Simulation summary

* pristine Ru(0001), reaction [S]* + HfCl4 → Cl* + [S]HfCl3* at a full inhibitor layer of benzenethiol (bound by PhSH → C6H5* + S* + ½ H2; 1.9 per nm²), 1.57 nm² surface unit cell, gas-phase pressure of 10 Pa: transition-state theory on r2SCAN+rVV10 (remark: not checked against measurements; an unconfirmed saddle; with estimated vibrations) log10(ν / s⁻¹) of the reaction out of the adsorbed state at 250 °C 13.1, log k (base 10, k in s⁻¹) for the surface reaction from the adsorbed state at 250 °C 7.4
* zinc-blende AsB, F_As, charge-neutral defect, F displaced from the lattice site after relaxation: r2SCAN meta-GGA on-site force constant of F along the softest direction 2.9 eV/Å², intermediate principal value of the onsite force-constant tensor Φii of the fluorine atom 2.9 eV/Å², on-site spring constant k_max of fluorine in the direction of greatest stiffness 24.1 eV/Å²
* gaseous ZrMe(OMe), name: methoxo(methyl)zirconium: PBE0-D3(BJ)//ωB97X-D3(BJ) (remark: not checked against measurements) vertical electron detachment energy of the anion 0.57 eV
* amorphous form of InGaZnO4, In atom (bonded to 6 O; 3.44 Å from the defect) at interstitial H (charge +1; as a hydroxyl; nearest metals In at 2.5 Å, Ga at 2.6 Å, Ga at 2.7 Å, Zn at 2.7 Å and In at 3.0 Å): LAK on r2SCAN geometries (remark: such values missed their lab check, which had only other elements; a learned potential made the glass) quadrupole coupling constant C_Q of ¹¹⁵In 163 MHz
* first intermediate in the aqueous cleavage of the Si-N bond of Si(NH2)(OH)2-NHSiH3 (a cluster model of silicon nitride) by acid hydrolysis with H3O⁺, 3 further explicit waters, etchant at 1 mol/L, associative path; at this point: adduct: ωB97M-V/SMD//B3LYP-D4 Wiberg bond index of the Si–N bond to the leaving group 0.74, IAO net charge q(Si) of the central atom 1.82 e, IAO charge on the leaving N -1.18 e
* 4H-CSi, P_i: HSE06 hybrid DFT (remark: a lower state may be missing; a further charge may be stable; this method missed its lab check) most positive stable charge state 3 e, lower end of the stable charge-state range -1 e
* Hf0.5Zr0.5O2 (polar orthorhombic Pca2₁) doped with Ga on 6.25% of the cation sublattice and charge-balanced by vacancies on 1.56% of O sites, Hf15Zr15Ga2O63 SQS (one configuration), (111) film strained biaxially by -1%, collective polarization reversal, o-t-o path: r2SCAN meta-GGA (remark: the same calculation in r2SCAN+rVV10 missed its lab check; the tetragonal structure is distorted; real films switch at far lower fields) homogeneous-switching coercive field from the path's steepest slope, forward 10.2 MV/cm, intrinsic coercive field from the maximum slope of the switching path, backward 4.8 MV/cm
* the aqueous cleavage of the Si-Si bond of SiH(OSiH3)2-SiH3 (a cluster model of silicon's native oxide) by F⁻, 3 further explicit waters, etchant at 1 mol/L, associative path: LC-ωPBE-D3(BJ)/SMD//B3LYP-D4 (remark: this method missed its lab check; no saddle was found, so a constrained structure stands in for it) Gibbs free energy of TS2 (Si–Si bond cleavage) relative to the separated reactants at 25 °C 73.6 kJ mol⁻¹
* dried a-SiO2 with strained, exposed Si sites and 1.4 free OH/nm², reaction O-H* + Ru(tmm)(CO)3 → O-Ru(CO)3(tmm·H)* (Ru(tmm)(CO)3 = tricarbonyl(trimethylenemethane)ruthenium) at a full inhibitor layer of aniline (bound by aniline → C6H6N* + H*; 1.4 per nm²), 1.45 nm² of surface per supercell: HSE06-D3(BJ)//r2SCAN+rVV10 (remark: not checked against measurements; one patch of a glass that a learned potential made; the slab has a lower form) final-state energy with products adsorbed, relative to reactants at infinite separation -0.55 eV
* w-AlN:Gd with Gd at 8.33% of cation sites, biaxially strained (0%) (0001) film, single Al44Gd4N48 SQS, coherent polarization reversal through the layered hexagonal phase: r2SCAN meta-GGA Psp (half the switching charge along c) 127.1 μC cm⁻²
* one B atom on free-standing pristine hexagonal bilayer SiO2: r2SCAN+rVV10 (remark: r2SCAN+rVV10 missed the one such barrier measured) sheet-crossing barrier Eb referenced to the landing site 0.20 eV, saddle-point energy for passage through the sheet relative to the isolated atom -0.05 eV, barrier to pass through the sheet from its deepest site 0.37 eV
* Ga-substituted Ge (Fd-3m, dopant site fraction 3.12%, dopant density 1.4×10²¹ cm⁻³), periodic dopants in charge state q = 0, undoped lattice parameters from r2SCAN, w/o SOC, CB edge taken as Ec(L): HSE06 on r2SCAN geometries (remark: this method missed its lab check; the band edge that is followed isn't the host's outermost in this method) calculated dopant-induced band-gap change ΔEg between host-derived band edges -0.051 eV
* one iridium atom adsorbed on the (211) surface of iridium already carrying 5.5 hydrogen atoms per square nanometer, slab area 1.09 × 10⁻¹⁴ cm² per cell: r2SCAN+rVV10//rev-vdW-DF2 (remark: the same calculation in rev-vdW-DF2 missed its lab check on clean surfaces) formation energy referenced to solid Ir 1.03 eV, shift in adsorption energy vs. the clean surface (positive if weaker) 0.52 eV
* Ge-doped t-Hf0.5Zr0.5O2 (P42/nmc, 3.12% Ge on cation sites), fully relaxed Zr16Hf15GeO64 supercell, one special quasi-random structure: r2SCAN meta-GGA (remark: the same calculation in r2SCAN+rVV10 missed its lab check) energy relative to the polar orthorhombic Pca2_1 phase 24.9 meV per formula unit
* o-HfO2 in Pca21, orthorhombic, O_i–O_i, lowest-energy structure taken separately for each charge: HSE06 hybrid DFT (remark: not checked against measurements) (2+/0) charge transition level above the VBM 1.06 eV, linear pressure coefficient of ε(+2/0) − E_VBM -15 meV/GPa, pressure coefficient of the energy separation from the (+2/0) level up to the CBM 24 meV/GPa
* wurtzite Al0.75Sc0.25N with Zn on 8.33% of the cation sites and O on 8.33% of the anion sites, stress-free, one quasi-random Al32Sc12Zn4N44O4 cell, lowest unconstrained path found for polarization reversal in 48 formula units: DFT-LDA (remark: not checked against measurements) polarization switching barrier 80.0 meV per formula unit